Crystal & Symmetry & Case & Method & Longest center-to-vertex distance in the Fe coordination polyhedron [Å] & Strain perpendicular to the (010) plane [%] \\
\hline
RuFeS$_{4}$ & P2/m & +1% biaxial strain in the (010) plane & GGA-PBEsol & 2.249 & -0.633 \\